Calculated properties

When [Hg(NH2OH)(OH)(H2O)]⁺ in aqueous solution (T-shaped, singlet, ligand bound by 1 amine N, protonated at O on N; ligand, in any protonation state: hydroxylamine) is calculated with B3LYP-D4/C-PCM with 12 explicit outer waters, the mean bond length from Hg to the ligand's amine N is 2.097 Å, the mean bond length from Hg to hydroxide is 2.013 Å, the mean bond length from Hg to water is 2.651 Å, the number of hydrogen bonds donated to the outer waters is 6 and the number of hydrogen bonds accepted from the outer waters is 2.